Calculated properties

r2SCAN meta-GGA gives an O atom (bonded to 2 In and 1 Ga; 2.63 Å from the defect) at an O vacancy with one H 3.2 Å away (charge -1; as H on metal; the missing O was bonded to 3 In and 1 Ga; the metals nearest to the vacant site are Ga at 1.7 Å, In at 1.8 Å, In at 2.5 Å, Ga at 3.6 Å and Ga at 3.7 Å) in In-Ga-O in the amorphous phase (In:Ga at. ratio 1:1) (remark: such values missed their lab check; a learned potential made the glass; metals trap two of the electrons, and in HSE06 such forms are almost never as stable as charge +1) a ¹⁷O C_Q of 5.54 MHz and an asymmetry parameter η of the electric field gradient tensor of 0.09.
r2SCAN meta-GGA predicts that an O atom (neighbours Ga at 1.89 Å (which has 4 O), Zn at 1.97 Å (3 O), Zn at 2.06 Å (4 O), Zn at 2.28 Å (5 O); 2.22 Å from the defect) at an O vacancy (charge +2; the missing O was bonded to 4 Zn; nearest metals Zn at 2.1 Å, Zn at 2.4 Å, Zn at 2.6 Å, Zn at 3.0 Å and Ga at 3.2 Å) in amorphous Ga-Zn oxide (Ga:Zn = 1:5) (remark: such values missed their lab check; a learned potential made the glass; includes a lasting rearrangement of the glass) has a ¹⁷O C_Q of 2.72 MHz and an asymmetry parameter η of the electric field gradient tensor of 0.33.